DFT results

When MnCoNi2 (Pmmm) (+1.5% uniaxial strain along [010]) is calculated with LDA, the density of electronic states g(E) within roughly 0.2 eV on either side of the Fermi level is 1.405 states/eV per atom, the avg. Fermi velocity vF is 1.945 10⁵ m/s, the spin polarisation in the vicinity of the Fermi level is 3.43 % and the largest local magnetic moment (spin contribution) is 2.630 Bohr magnetons.
When antiperovskite Fe3RhN (Pm-3m) is calculated with PBE, the density is 8.334 g/cm³, the mean distance to the closest neighbouring atom is 2.080 Å, the lattice parameter a is 3.841 Å and the avg. NN distance at the Rh site (12 neighbors) is 2.716 Å.
When Ni3SO6 (R3) (+1.5% biaxial strain in the (0001) plane) is calculated with rev-vdW-DF2+U (remark: not the ground state), the magnetic moment is 0.60 μ_B/atom.
We ran r²SCAN on a two-dimensional (2D) nanosheet of BN (+2% equibiaxial in-plane strain) (remark: without LO-TO splitting) and found that its ω_max(Γ) is 1254 cm^-1.